Computed values

## strontiofluorite (strontium difluoride)
WC results
remark: doubtful: it includes the strain energy of another functional's geometry
formation energy: -3.9 eV per atom
lab value: formation enthalpy = -1215 kJ/mol (298 K)

## Al$_2$TeSe (space group P-6m2)
DFT-LDA results
formation energy: -0.5 eV per atom